Calculated properties

[Boltzmann equation in PET-MAD (on a structure that the potential relaxed and DFT didn't)] BeK4P2 [R-3m], temperature: 300: mean lattice thermal conductivity at 300 K by the Boltzmann equation in a learned potential = 1.40 W/(m K), lattice thermal conductivity in its best direction at 300 K by the Boltzmann equation in a learned potential = 1.40 W/(m K), lattice thermal conductivity in its worst direction at 300 K by the Boltzmann equation in a learned potential = 1.40 W/(m K), ratio of the best direction's lattice thermal conductivity to the worst's at 300 K by the Boltzmann equation in a learned potential = 1.05, mean lattice thermal conductivity with one isotope of each element at 300 K by the Boltzmann equation in a learned potential = 1.40 W/(m K), mean width of the phonons, as a share of their frequency, at 300 K by the Boltzmann equation in a learned potential = 4.4 %
[Boltzmann equation in PET-MAD (on a structure that the potential relaxed and DFT didn't)] lithium scandate [I41/amd], temperature: 300: mean lattice thermal conductivity at 300 K by the Boltzmann equation in a learned potential = 6.60 W/(m K), lattice thermal conductivity in its best direction at 300 K by the Boltzmann equation in a learned potential = 7.20 W/(m K), lattice thermal conductivity in its worst direction at 300 K by the Boltzmann equation in a learned potential = 5.30 W/(m K), ratio of the best direction's lattice thermal conductivity to the worst's at 300 K by the Boltzmann equation in a learned potential = 1.35, mean lattice thermal conductivity with one isotope of each element at 300 K by the Boltzmann equation in a learned potential = 6.60 W/(m K), mean width of the phonons, as a share of their frequency, at 300 K by the Boltzmann equation in a learned potential = 6.6 %